First-principles data

Crystal & Space group & System & expt. & Theory & Remark & Result \\
\hline
Ge3Hf3N8 & P-6 & - & - & PET-OMAD-S+D3(BJ) (machine-learned potential) & - & E$_{f}$ -0.8 eV/atom \\
Ni$_{6}$Co$_{3}$FeMn$_{2}$ & Pmm2, no. 25 & +0.8% biaxial strain in the (001) plane & - & DFT-PBE & - & DOS within ~0.4 eV of E$_{F}$ 1.078 states/eV per atom; spin polarisation of the electronic states near the Fermi level -19.81 %; largest local magnetic moment (spin contribution) 3.084 μ_B; strain energy 0.938 meV per atom; average in-plane stress (tensile positive) 1.789 GPa \\
WTiC & R3m & - & - & PET-MAD-S 1.6 (machine-learned potential) & - & E$_{f}$ -0.5 eV/atom \\
zinc-blende AlP & F-43m & +0.8% biaxial strain in the (001) plane & - & DFT-PBE & - & hole effective mass (harmonic mean over directions) 0.408 mₑ; strain energy 1.008 meV per atom; average in-plane stress (tensile positive) 0.991 GPa \\
SmCrO3 & Pnma & - & - & PBE+U & - & E$_{f}$ -3.2 eV/atom \\
tetragonal monostrontium ruthenate & I4/mcm, no. 140 & +3.6% uniaxial strain along [100] & unstrained SrRuO3 (perovskite, Pnma): ordered moment 1.4 μB (for Ru, neutron diffraction) & WC & - & DOS within ~0.2 eV of E$_{F}$ 0.607 states/eV per atom; spin polarisation of the electronic states near the Fermi level -18.38 %; largest local magnetic moment (spin contribution) 0.982 μ_B \\
HfWO4 & P21 & - & - & LAK & doubtful: it includes the strain energy of another functional's geometry & E$_{f}$ -2.8 eV/atom \\
VNbTa$_{2}$O$_{10}$ & Pm, no. 6 & - & - & DFT (r2SCAN) & - & hole effective mass (harmonic mean over directions) 2.664 mₑ \\
ScGe$_{2}$SbSe$_{5}$ & P3m1, no. 156 & - & - & GW (G₀W₀@PBEsol) & - & computed E$_{g}$ (direct) 0.918 eV \\
Ni$_{3}$RuGe$_{4}$ & Pm, no. 6 & - & - & SevenNet-0 (machine-learned potential) & doubtful: it relaxed to a cell whose proportions differ from the given one's by over 8% & min. optical phonon freq. at Γ (imag. as negative) 73.49 cm^-1 \\
Ti$_{2}$SnPb$_{3}$O$_{9}$ & Cm, no. 8 & - & - & DFT-PBEsol & - & density 8.452 g/cm³; mean NN distance 2.030 Å; lattice constant a 9.944 Å; cell length b 5.600 Å; unit-cell edge length c 6.918 Å; conventional unit cell angle β 91.64 deg \\
sodium metagermanate (Na$_{2}$GeO$_{3}$) & Cmc2$_{1}$, no. 36 & at 5 GPa & - & DFT (LDA) & - & hole effective mass (harmonic mean over directions) 2.753 mₑ \\